Simulation summary

In for Si in plane 1 (site 1, with 3 Ti, 2 Ge and 1 Si as neighbours) at a contact of amorphous Ti0.62(Si,Ge)0.38 on Si0.5Ge0.5, sample 3 was studied in HSE06+SOC, where its energy change on segregation from the bulk equals -1.25 eV and its change in electron Schottky barrier height equals -0.084 eV.
oxygen on Rh(111) at +3% strain was studied in HSE06 (our DFT code, free layers: 3, k points: 12, layers: 6, vacuum ang: 18), where its E_ads(O) at 1/4 ML equals -1.96 eV and its work function at 1/4 ML relative to the clean surface equals 0.61 eV.
B migration along the Si⁰-Si³⁺-O path at the Si(001)/SiO₂ interface in charge state +1 (model A, entry 5, Si-Si bond length 2.33 Å, Si-O-Si bond angle 131°) was studied in r2SCAN (CP2K, relaxed, force limit: 0.13, mesh: 1), where its hop reaction energy (E_FS − E_IS) equals 0.370 eV.
the formation of H₃Si–SiHF–NH₂ from SiHF and H₃Si–NH₂ by insertion was studied in ωB97M-V (PySCF, def2-TZVPD, basis: jun-cc-pV(Q+d)Z), where its E_bind of the complex equals 77.23 kJ mol⁻¹.
Within the mean of r2SCAN and BEEF-vdW, the O adlayer formed by exposing a monolayer of Rh on Ir(111) to 3 langmuir of O₂ at 600 K is found to have an incremental adsorption energy per atom for the last O atoms of -1.97 eV and an adsorption energy averaged over all adsorbed O atoms of -1.98 eV.
Within a tunnelling model on HSE06+SOC, the antimony dopant replacing silicon at site 1 of atomic plane 2 (coordinated by 4 Si) at the interface between silicon and amorphous Ti₀.₅₀Si₀.₅₀, sample 15 is found to have a log10 of the specific contact resistivity in Ω·cm² of -9.21.
sample 4 of Si₀.₅Ge₀.₅ contacted by amorphous Ti₀.₅₀(Si,Ge)0.50 with the Si atom at site 1 of plane 3 (adjacent to 3 Ge and 1 Si) replaced by Ga was studied in HSE06 (VASP, unrelaxed, datasets: semicore), where its energy change on segregation from the bulk equals -0.72 eV and its change in electron Schottky barrier height equals 0.416 eV.
O_ads on (111)-oriented Al was studied in the mean of r2SCAN and BEEF-vdW, where its E_ads(O) at 1/4 ML equals -4.46 eV, its differential O adsorption energy from 1/4 to 1/2 ML equals -4.79 eV, its differential O chemisorption energy (1/2 → 1 ML) equals -5.11 eV, its work function at 1/4 ML relative to the clean surface equals -0.07 eV, its perpendicular O–substrate stretch at θ = 1/4 ML equals 373 1/cm and its surface–subsurface layer swap energy with adsorbed O equals 0.00 eV per atom.
Within r2SCAN meta-GGA, sample 2 of Si₀.₅Ge₀.₅ contacted by amorphous Ti₀.₃₃(Si,Ge)0.67 with the Si atom at site 1 of plane 1 (adjacent to 2 Ge and 2 Si) replaced by Sb is found to have a ΔV on dopant incorporation of 8.19 Å3, an energy retained once the dopant has been removed of 0.0017 eV and a residual volume change after dopant removal (absolute value) of 0.066 Å3.
Within BEEF-vdW (Quantum ESPRESSO, free layers: 2, k points: 12, layers: 4), O/Ag/Au/Ag(111) at -4% strain is found to have an E_ads(O) at 1/4 ML of -0.21 eV and a work function at 1/4 ML relative to the clean surface of 1.55 eV.
a Σ7(123) W GB whose interstitial site 2 is occupied by H was studied in HSE06 (VASP, on a learned potential's structure, coarse mesh), where its per-defect segregation energy equals -0.92 eV and its grain boundary formation energy equals 2.01 J/m².
B for Si in plane 3 (site 2, with 4 Si as neighbours) at a contact of amorphous Ti0.50Si0.50 on Si, sample 26 was studied in HSE06 (VASP, unrelaxed, k points: 2), where its energy change on segregation from the bulk equals -1.23 eV and its change in electron Schottky barrier height equals 0.384 eV.
O/Re/Ru/Re(0001) at +2% strain was studied in BEEF-vdW (VASP, free layers: 2, k points: 12, layers: 4), where its E_ads(O) at 1/4 ML equals -3.52 eV, its differential O adsorption energy from 1/4 to 1/2 ML equals -3.41 eV and its differential O chemisorption energy (1/2 → 1 ML) equals -3.08 eV.
Within CCSD(T) (PySCF, basis: cc-pV(T+d)Z), the formation of H₃Si–P(NH₂)–SiH₃ from P(NH₂) and H₃Si–SiH₃ by insertion is found to have a S–T gap of the attacking species of -5.49 kJ mol⁻¹.
oxygen on a monolayer of Tc on Ir(111) at +4.5% strain was studied in HSE06 (our DFT code, free layers: 2, k points: 12, layers: 4), where its E_ads(O) at 1/4 ML equals -4.19 eV, its differential O adsorption energy from 1/4 to 1/2 ML equals -3.71 eV and its work function at 1/4 ML relative to the clean surface equals 0.00 eV.
Within HSE06 (VASP, on a learned potential's structure), diffusion of nitrogen via Si⁰–Si²⁺–O in Si(111)/SiO₂ interface model B (entry 20, d(Si–Si) = 2.34 Å, ∠Si–O–Si = 134°) is found to have an activation barrier E_a for the diffusion jump of 4.24 eV.